Simulation summary

NiCl2(10-14), reaction Ni(DME)* + 2 Cl* → Ni vacancy + NiCl2(DME)(g) (DME = 1,2-dimethoxyethane) at a top Ni atom (originally bonded to 5 Cl), 1.44 nm² cell by rev-vdW-DF2//r2SCAN+rVV10 (remark: not checked against measurements) => energy to desorb the etch product 2.81 eV
amorphous In2O3, O atom (neighbours In at 2.05 Å (which has 4 O), In at 2.07 Å (5 O), In at 2.08 Å (5 O)), defect-free, quenched sample 2, 1 eV broadening, energy scale calibrated to ZnO's measured peak by r2SCAN with half a core hole (remark: not checked against measurements; a learned potential made the glass) => O K-edge XAS peak cross-section (1st of 2 peaks) 1.06 Mb, maximum cross-section σ_max of O K-edge absorption peak 2 of 2 0.92 Mb
asymmetric 57° (6 -1 -5 -9)/(-2 5 -3 -11) grain boundary in hcp Ru by r²SCAN => circumradius of the largest empty Delaunay sphere through the nuclei 2.12 Å
amorphous Si2N2O with 1.7 NH2, 3.4 OH and 3.4 NH per nm², etch step (*NH)2(*O)SiF + HF(g) → (*NH)(*O)SiF2 + *NH2 (HF breaking the Si-N back bond), at the Si that starts bonded to F at 1.59, O at 1.64, N at 1.69 and N at 1.71 Å, whose 1.71 Å bond breaks, 1.18 nm² cell by RPBE//r2SCAN+rVV10 (remark: r2SCAN+rVV10 missed its lab check on barriers; its edge-sharing tetrahedra may be unusually reactive; one patch of a glass that a learned potential made; one site of one small amorphous model; the surface is metastable, as it has a lower form) => reaction barrier measured from the adsorbed initial state 1.03 eV, E_TS (relative to separated reactants) 0.67 eV, E_a (reverse) 1.36 eV
baddeleyite-type hafnium oxide, molybdenum substituting for hafnium (MoHf), charge 0, spin 1, about C1 symmetry, nucleus: Mo with 7 O at 2.01 to 2.19 Å, part of the defect and with the most spin by DD-PBE0 on HSE06 geometries (remark: not checked against measurements; the sign means little, as η is near 1) => eQV_zz/h for ⁹⁵Mo -4.09 MHz
BHN(CH3)2* → BN(CH3)2* + H* on Mo(321) by harmonic transition-state theory on optB88-vdW//rev-vdW-DF2 (remark: the same calculation in rev-vdW-DF2 missed its lab check on barriers) => log10 of the rate constant of the forward reaction in s⁻¹ at 200 °C 11.6, log10 of the rate constant of the forward reaction in s⁻¹ at 300 °C 11.8, log10 of the rate constant of the forward reaction in s⁻¹ at 400 °C 12.0, log10 of the reverse reaction rate per site in s⁻¹ at unit coverages and 300 °C 7.9
HF + Si(NH2)3(NHSi(NH2)3) → SiF(NH2)3 + Si(NH2)4 (in water), undissociated molecules at 1 mol/L in pure water, no explicit solvent by LC-ωPBE-D3(BJ)/SMD//B3LYP-D4 (remark: checked against only a few measurements; the continuum hydrates HF too weakly) => Gibbs free energy of reaction at 25 °C -85.2 kJ mol⁻¹
clean Si(001)-2×1, reaction SiH2Cl2(g) → SiHCl2* + H* (dissociative adsorption; SiHCl2 goes to the Ge atom and H to the Si atom) at neighbouring atoms of two dimers in one row (bare Si and bare Ge), 2.36 nm² cell by transition-state theory on r2SCAN+rVV10 (remark: this method missed its lab check on barriers; the path was followed in a higher electronic state) => log10 of the rate in s⁻¹ per unoccupied site for gas-phase reactant at 1 Torr crossing the barrier at 400 °C 1.5, log10 of the rate in s⁻¹ per unoccupied site for gas-phase reactant at 1 Torr crossing the barrier at 600 °C 1.5, log10 of the rate in s⁻¹ per unoccupied site for gas-phase reactant at 1 Torr crossing the barrier at 800 °C 1.5, log10 of the rate in s⁻¹ per unoccupied site for gas-phase reactant at 1 Torr crossing the barrier at 1000 °C 1.6, log10 of the surface reaction rate constant in s⁻¹, starting from the adsorbed state, at 400 °C 9.3, log10 of the surface reaction rate constant in s⁻¹, starting from the adsorbed state, at 600 °C 9.9
a-Al2O3 (7.2 OH/nm²), MoOCl4 adsorbed on a full inhibitor layer of ethanol (bound by EtOH + OH* → C2H5O* + H2O; 5.4 per nm²), less one molecule per cell,, 1.11 nm² cell, gas at 10 Pa by transition-state theory on rev-vdW-DF2//r2SCAN+rVV10 (remark: not checked against measurements; one patch of a glass that a learned potential made; the slab has a lower form; with estimated vibrations) => common logarithm of the fraction of sites occupied by the intact molecule at equilibrium at 400 °C, disregarding reactions -7.9
reaction Ir(MeCp)(cod)* + O* → Ir(MeCp)* + cyclo[CH(O)CH2CH2CHCHCH2CH2CH]* on Ir(111), cod: 1,5-cyclooctadiene by r2SCAN+rVV10//rev-vdW-DF2 (remark: the same calculation in rev-vdW-DF2 missed its lab check; the path may rise further; only an estimate, as no saddle converged) => reaction barrier referenced to the separately adsorbed reactants 1.90 eV
amorphous Si3N4 film surface with NH2 and NH site densities of 4.3 and 4.3 nm⁻², respectively, reaction Ru(C6H6)(chd) → Ru(C6H6)* + chd (Ru(C6H6)(chd) = (benzene)(1,3-cyclohexadiene)ruthenium) at a full inhibitor layer of acetic acid (bound by AcOH + NH2* → C2H3O2* + NH3; 4.3 per nm²), less one molecule per cell,, 1.16 nm² cell, gas at 10 Pa by transition-state theory on optB88-vdW//r2SCAN+rVV10 (remark: not checked against measurements; from a constrained structure, not a true saddle; its edge-sharing tetrahedra may be unusually reactive; one patch of a glass that a learned potential made; the constraint may raise the top; the slab has a lower form; with estimated vibrations) => log10 of the surface reaction rate constant relative to the adsorbed state, k in s⁻¹, T = 250 °C -18.4
isolated slab with 5 metal-atom layers built from bulk ferroelectric Pca21 Hf0.5Zr0.5O2 in the (111) orientation, polar axis c, Hf and Zr in alternate planes, with 4 H2O taken up on each face per 45 Å² cell by r2SCAN+rVV10 (remark: not checked against measurements) => percent change in the distance between cation planes 1 and 2 with respect to the bulk (counting from the positively polarized surface) 0.9 %, percent change in the distance between cation planes 2 and 3 with respect to the bulk (counting from the positively polarized surface) 0.7 %, percent change in the distance between cation planes 3 and 4 with respect to the bulk (counting from the positively polarized surface) 0.6 %, percent change in the distance between cation planes 4 and 5 with respect to the bulk (counting from the positively polarized surface) 0.4 %